[rev-vdW-DF2] reaction SiI3* → SiI2* + I* on Si-terminated ZrSi2(021) (axes c < a < b) (remark: this method missed its lab check; no saddle, as the path falls straight to the products; the top lies below the separated reactants or products): energy of the highest point on the proposed path relative to the adsorbed reactant = -0.06 eV
[PBE0-D3(BJ)//ωB97X-D3(BJ)] gas-phase dissociative ionization e⁻ + Ir(cod) → Ir + cod⁺ + 2 e⁻, cod: 1,5-cyclooctadiene (remark: not checked against measurements; includes a large, rough spin-orbit shift): minimum energy thermochemically required for the reaction at 0 K = 11.64 eV
[HSE06 on r2SCAN+rVV10 geometries] h-BN-like bulk AlN (layers kept flat) with 16.7 cat.% B filling consecutive basal planes one at a time, Al₄₀B₈N₄₈ periodic cell, no epitaxial constraint, relaxed lattice (remark: not checked against measurements): energy difference from the wurtzite phase, E − E_wurtzite = 366.2 meV per formula unit
[transition-state theory on optB88-vdW//r2SCAN+rVV10 (no better than guessing on published processes)] bare TiN(100) versus amorphous Al₂O₃ with 7.2 OH per nm², initial uptake of tricarbonyl(cycloheptatriene)molybdenum after the inhibitor (dimethylamino)trimethylsilane (100 Pa; a full layer wherever it stays), precursor gas at 10 Pa (remark: r2SCAN+rVV10 missed its lab check on sticking probabilities; first steps on ideal surfaces, not a film's selectivity; one patch of a glass that a learned potential made; the slab has a lower form; this approach missed its lab check on selectivity): decimal log of the ratio of uptake rates on TiN(100) and on Al₂O₃ at 150 °C = 23.0
[r2SCAN] Ca₃Ga₅ (space group Cmcm, no. 63), lattice parameters a < b < c: a-axis lattice constant = 4.430 Å, b lattice parameter = 10.706 Å, c lattice constant = 14.938 Å
[r2SCAN+rVV10] a-SiO₂ with a surface OH coverage of 4.1 per nm², reaction O-H* + Hf(NO3)4 → O-Hf(NO3)3* + HNO3 at a full inhibitor layer of acetic acid (bound by AcOH + OH* → C2H3O2* + H2O; 3.4 per nm²), less one molecule per cell,, 1.45 nm² supercell (remark: not checked against measurements; one patch of a glass that a learned potential made; the slab has a lower form): transition-state energy referenced to the reactants at infinite separation = -0.63 eV, activation energy Ea referenced to the adsorbed state = 0.86 eV, transition-state energy difference between the inhibited and uninhibited surfaces (inhibited − uninhibited, each at its best site) = -0.13 eV, energy of the adsorbed products relative to the separated reactants = -0.66 eV, net reaction energy with reactants and products at infinite separation = -0.03 eV
[r2SCAN] molybdenum disilicide (MoSi₂) (space group I4/mmm, no. 139), Naᵢ migration: μ(Na) in the lowest-energy state = 0.0 μ_B, ΔV_rel (ground state) = 23.5 Å³, minimum Na-Si distance in the ground state = 2.24 Å, minimum Na-Mo distance in the ground state = 2.49 Å
[r2SCAN] wurtzite zinc oxide (space group P6₃mc, no. 186), O monovacancy paired with Cu replacing Zn, charge -1, atom: O with 3 Zn at 1.95 Å and 1 Cu at 2.16 Å, 2.2 Å from the defect: O Bader charge q (ground state) = -1.25 e, O Bader charge variation ΔQ with respect to the perfect lattice = 0.02 e
[DLPNO-CCSD(T)/CBS//B3LYP-D4 plus ωB97M-V/SMD solvation with no outer waters] the aqueous equilibrium [Cu(C2H7NO)(H2O)2]⁺ + C2H7NO ⇌ [Cu(C2H7NO)2]⁺ + 2 H2O, ligand, in any protonation state: ethanolamine (remark: the same calculation in ωB97M-V/SMD missed its lab check; the method's mean absolute error on like measurements is 9.5 log units): binding constant expressed as log10 K at 25 °C = 9.8
[B2GP-PLYP-D3(BJ)//ωB97X-D3(BJ)] gas-phase dissociative electron attachment e⁻ + 2-C5F8 → CF3CCCF2CF2⁻ (rearranged) + F, parent molecule: octafluoro-2-pentyne (remark: not checked against measurements): minimum energy thermochemically required for the reaction at 0 K = 2.53 eV
[r2SCAN+rVV10] tetragonal (P42/nmc) Hf0.5Zr0.5O2 with Ge on 6.25% of the cation sites, clamped to the polar phase's (001) plane at -3% biaxial strain, in its own lowest orientation, one quasi-random Hf15Zr15Ge2O64 cell (remark: the tetragonal cell is distorted, and is tetragonal only on average): density (ρ) = 8.237 g cm⁻³, effective IR-active phonon frequency = 273 1/cm
[r2SCAN+rVV10//rev-vdW-DF2] AlHCl₂ adsorbate on the Al/Co-terminated CoAl(110) facet (remark: the same calculation in rev-vdW-DF2 missed its lab check; the slab's lower magnetic state isn't used): Ead (negative = bound) = -3.05 eV, ΔEf (vs. Al(s), HCl(g), H₂(g)) = -4.73 eV
[transition-state theory on r2SCAN+rVV10] Si(100)-(2×1), with one H on each dimer atom, carrying the product of Si-H* + RuCpEt(CO)2 → Si-RuEt(CO)2* + CpH, reaction RuEt(CO)2* + H2 → RuH(CO)2* + C2H6 (with further changes of bonds), 1.18 nm² slab cell, gas phase at 10 Pa (remark: not checked against measurements; a lower path may exist; includes a rearrangement of the surface): Arrhenius activation energy of the surface reaction starting from the adsorbed state at 250 °C = 0.75 eV, log10(ν / s⁻¹) of the reaction out of the adsorbed state at 250 °C = 13.0, common logarithm of the forward reaction rate coefficient (per second, from the adsorbed state) at 250 °C = 5.8
[r2SCAN-D4/SMD//B3LYP-D4] Si–Si bond cleavage in the silicon cluster model Si(OH)₃-SiH₃ by HF₂⁻ in the presence of NH₄⁺ in aqueous solution, associative reaction path, 1 M etchant as a preformed complex, 3 added explicit waters (remark: this method missed its lab check): Gibbs energy of activation at 25 °C taken as the largest increase from the reactants or any preceding minimum = 71.6 kJ/mol, log10 of the reaction rate per bond in 1/s from the Eyring equation at 25 °C with the preassociated etchant complex at 1 M = 0.3
[rev-vdW-DF2] CH₃C adlayer on the Al-terminated RuAl (100) facet, surface cell area 1.07 nm²: work function at an adsorbate density of 7.4 nm⁻² = 3.63 eV, q_Bader per adsorbate (average, 7.4 nm⁻²) = -1.73 e, work function at an adsorbate density of 8.4 nm⁻² = 3.53 eV, q_Bader per adsorbate (average, 8.4 nm⁻²) = -1.77 e
[r2SCAN + spin-orbit coupling + a Boltzmann size-effect model] SrAg₂Si₂ (space group I4/mmm, no. 139), monocrystalline, zero surface specularity, mean over crystallographic orientations (remark: not checked against measurements; its bulk resistivity comes from a calculation that missed its lab check): resistivity of a 5 nm wide square wire at 295 K = 41.1 uOhm cm, resistivity of a 10 nm wide square wire at 295 K = 25.7 uOhm cm, resistivity of a 20 nm wide square wire at 295 K = 17.8 uOhm cm, resistivity of a 50 nm wide square wire at 295 K = 13.2 uOhm cm
[rev-vdW-DF2] the reaction C2* → 2 C* on Al/Sc-terminated Al3Sc(111) precovered with 13.8 Al per nm², 1.16 nm² cell: TS bond distance of the cleaving C–C bond = 2.10 Å, imaginary frequency of the transition state (magnitude, rigid slab) = 244 1/cm, net Bader charge on the adsorbate in the activated complex = -4.65 e, ΔE_ZPE‡ for the forward reaction = -0.04 eV
[ωB97M-V//ωB97X-D3(BJ)] gas-phase dissociation RhCp(NCMe)⁺ → RhCp⁺ + MeCN, NCMe: acetonitrile (remark: not checked against measurements): energy change on dissociation at 0 K = 2.00 eV
[ωB97M-V//ωB97X-D3(BJ)] gas-phase unimolecular decomposition of the SnCl₃(OH) cation to SnCl₂(OH) + Cl⁺ (remark: not checked against measurements): energy change on dissociation at 0 K = 5.51 eV
[LAK on r2SCAN geometries] amorphous GaZnO_x (Ga/Zn = 1/5), O atom (neighbours Zn at 1.91 Å (which has 4 O), Zn at 1.97 Å (4 O), Zn at 1.99 Å (4 O), Zn at 2.00 Å (4 O); 2.66 Å from the defect) at interstitial H (charge 0; as H on metal; nearest metals Zn at 1.8 Å, Zn at 1.8 Å, Zn at 2.6 Å, Zn at 2.7 Å and Zn at 3.1 Å) (remark: a learned potential made the glass; the structure isn't a minimum in HSE06; this form is never the stable one in HSE06): s-orbital spin population in the atom's PAW sphere = 0.002 electrons, atomic p spin population (PAW sphere) = 0.067 electrons
[optB88-vdW//rev-vdW-DF2] reaction Ti(N(CH3)2)* → Ti* + N(CH3)2* on Si-terminated C54-TiSi2(111) (remark: the same calculation in rev-vdW-DF2 missed its lab check; the saddle has no imaginary mode on a rigid slab; the surface itself rearranges): energy barrier for the surface reaction from the adsorbed initial state = 1.18 eV
[RPBE ΔSCF on r2SCAN+rVV10 geometries] bare Cu(111) slab, I atom (in ISi; bonded to Si) of reacted SiI4 (split into ISi (on Cu) and 3 × I (on Cu)), at a coverage of 1.14/nm² (remark: not checked against measurements; other products may be lower; a charge-transfer final state, so the main line may lie higher): ΔBE(I 3d5/2) vs. I bonded to Si in SiI₄(g) (adsorbate-free surface work function Φ added) = -2.17 eV
[PBEsol ΔSCF on r2SCAN+rVV10 geometries] β-Si3N4(0001) with 6.0 NH2 and 6.0 NH per nm², N atom (in C6H23HfN6Ti; bonded to H, Ti and Hf; donating an H bond to N) of the adsorbed product of the step Hf-N-H* + Ti(NMe2)4 → Hf-N-Ti(NMe2)3* + HNMe2 (earlier: HfCl4 binds at N-H and loses Cl as HCl, then NH3 replaces the grafted group's Cl with NH2, releasing HCl (three times)), coverage 0.67 per nm² (remark: its lab check passed, but had no case like this; the product may have lower forms): N 1s binding energy (referenced to the vacuum level of the adsorbate-free surface, calibrated to one measured line) = 399.51 eV, N 1s binding energy shift relative to the substrate peak = -1.05 eV
[PBEsol + defect scattering theory] CuAl2 (space group I4/mcm), Mo on Al's site (remark: not checked against measurements): Δρ0,avg/c in the dilute limit = 18.1 μΩ cm per at.%
[BEEF-vdW on rev-vdW-DF2 geometries] clean alpha-Al₂O₃ (0001), ordered monolayer of the thiol C10H5F17S (R-SH → RS* + H*, R = 1H,1H,2H,2H-perfluorodecyl, H* on a surface anion), 2.56 molecules/nm², 1 per cell (remark: this kind of calculation missed its lab check; such changes were mostly too negative): change in work function after coating, taken as the vacuum-level step with band bending neglected = 0.13 eV
[ωB97X-D3(BJ)] gaseous CH3Cl⁺, doublet, cation of: chloromethane: length of the shortest bond between central C and ligand H = 1.091 Å, largest C–H separation between centre and ligand = 1.118 Å, r(C-Cl) = 1.731 Å, minimum bond angle θ(Cl–C–H) = 102 °, widest angle at carbon between C–Cl and C–H bonds = 110 °, smallest angle between two C–H bonds at the same C atom = 108 °
[r2SCAN] vacancy-compensated Sc-doped Hf₀.₅Zr₀.₅O₂ in the antipolar Pbca structure, 6.25% Sc on cation sites, 1.56% V_O on O sites, epitaxially strained to the (111) plane of the polar phase at -2% biaxial strain, in its own lowest-energy orientation, single Hf₁₅Zr₁₅Sc₂O₆₃ SQS (remark: not checked against measurements): shortest edge length of the pseudo-cubic unit cell = 5.001 Å, intermediate pseudo-cubic cell parameter = 5.053 Å, maximum pseudocubic lattice parameter = 5.204 Å
[HSE06] Cl_O in a-Ga₂O₃ (remark: a learned potential made the glass; not checked against measurements): O vacancy filling energy standard deviation across sites (½Cl₂ as the source, initial charge 0, final charge +1, Fermi energy at the CBM) = 0.57 eV, O vacancy filling energy standard deviation across sites (½Cl₂ as the source, initial charge +2, final charge +1, Fermi energy at the CBM) = 0.97 eV
[r2SCAN] amorphous InGaZnO4 of low density (5.53 g/cm³), O atom (bonded to 2 In and 2 Zn; 2.47 Å from the defect) at an O vacancy (charge +2; the missing O was bonded to 1 In and 3 Zn; nearest metals Zn at 2.1 Å, In at 2.2 Å, Zn at 2.7 Å, Zn at 2.8 Å and Ga at 3.3 Å) (remark: not checked against measurements; a learned potential made the glass; without the cell's charged background, about 0.2 eV higher per unit of positive charge; with the core hole its sign may differ): initial-state O 1s binding energy relative to the average for oxygen in the defect-free film = 0.80 eV, defect-induced initial-state shift in the O 1s binding energy of the same atom = 0.89 eV
[dielectric-dependent range-separated hybrid r2SCAN] Sb on Te's site in free-standing monolayer 2H-MoTe2 (remark: such values missed their lab check): (+/0) donor level above the valence band = 0.15 eV, (+/0) donor level below the conduction band = 1.75 eV, ε(+1/0) vs. vacuum = -5.25 eV, (0/−) acceptor level above the valence band = 0.75 eV, (0/−) acceptor level below the conduction band = 1.15 eV, ε(0/-1) vs. vacuum = -4.65 eV
[r2SCAN+rVV10] zero-bias MIM junction of FE HfO₂(001) (Pca2_1) with Re(0001) on both sides, 8 cation monolayers, misfit taken up by straining the hcp Re, atomically abrupt interfaces, no domain walls, polarization referred to the cubic fluorite structure (remark: not checked against measurements; the electrode is strained by up to 5.3%): out-of-plane polarization ratio P_mid-film/P_bulk = 119 %
[r2SCAN-D4//ωB97X-D3(BJ)] gaseous YH(OMe)2, name: hydridodimethoxoyttrium (remark: not checked against measurements): vertical ionization potential = 8.26 eV, adiabatic IP (cation undergoes rearrangement) = 7.24 eV, vertical electron affinity (VEA) = 0.44 eV, adiabatic electron affinity (AEA) = 0.65 eV, anion vertical detachment energy = 0.74 eV